First-principles data

rev-vdW-DF2 run on Sn_Ti defect at a depth of 0.6 Å in Si/Ti-terminated C54-TiSi2(131), indexed with a < b < c, Sn off-site after relaxation (remark: this method missed its lab check on pure metals) finished: E_f(Sn_Ti) with μ_Sn from solid α-Sn and μ_Ti from solid Ti = 2.33 eV, ΔE_seg (this site minus the equivalent site at 4.6 Å depth) = -1.76 eV